Computed values

Calculations on Bi-site Sn (SnBi) in Bi₂TeS₂ (space group R3m, No. 160) (3a position (0, 0, 0.21), optimal growth conditions for forming this defect) with r2SCAN+rVV10 with HSE06 band edges yield an E_form at the VBM (q = +1) of -0.38 eV, an E_form at the VBM (q = 0) of 0.53 eV and an E_form at the VBM (q = -1) of 1.17 eV.

Calculations on interstitial H in SrTeO4 (space group Pbcn) (in the growth that favours it most) with r2SCAN with HSE06 band edges yield an E_form at the VBM (q = +1) of -2.10 eV, an E_form at the VBM (q = 0) of 1.40 eV and an E_form at the VBM (q = -1) of 4.35 eV.

Calculations on As on Ge's site in Ge3SeS2 (space group P21/m) (site 2e at 0.34 0.25 0.83, in the growth that favours it most) with r2SCAN+rVV10 with HSE06 band edges (remark: further charges may be stable) yield an E_form at the VBM (q = +1) of 0.46 eV, an E_form at the VBM (q = 0) of 1.10 eV and an E_form at the VBM (q = -1) of 1.69 eV.

Calculations on interstitial H (Hᵢ) in Cd₃BeS₄ (space group P4̄3m, No. 215) (at the allowed chemical potentials that minimize its formation energy) with r2SCAN with HSE06 band edges yield an E_form at the VBM (q = +1) of -0.07 eV and an E_form at the VBM (q = -1) of 4.16 eV.